Calculated properties

zinc-blende ZnS, (001) biaxial strain, ε = +2.4% by DFT (PBE) → mean electron effective mass 0.18 m_e; vs expt.: unstrained ZnS (zincblende, F-43m): electron mass 0.34 m_e (average mass at zone centre)
TaRe₂ in No. 164 by PET-OMat-S (machine-learned potential) → volume 16.0 Å³/atom
CaZn₂P₂ in No. 164 by DFT (PBEsol) → calculated smallest direct gap 1.025 eV
AlP (aluminium phosphide) in No. 119 by DFT (PBEsol) → density 2.355 g/cm³, mean distance to the nearest neighbour 2.367 Å, mean distance from Al to its 4 nearest neighbours 2.367 Å; vs expt.: AlP (cubic, F-43m): density 2.4 g/cm³ (300 K)
rhombohedral aluminium fluoride by GLLB-SC → mean electron effective mass 0.61 m_e
B₆P (boron subphosphide) in No. 166 by DFT (PBEsol) → mean electron effective mass 0.37 m_e
Al₂AsSb in No. 115 by rSCAN (remark: without LO-TO splitting) → highest zone-center phonon frequency 365 cm-1
Ti₂RuAl₅ in No. 123 by MACE-MPA-0 (machine-learned potential) → elastic constant C44 65.38 GPa, Poisson's ratio (Hill average) 0.323, longitudinal speed of sound in a polycrystal 6.761 km/s, transverse speed of sound in a polycrystal 3.457 km/s, elastic Debye temperature 463.8 K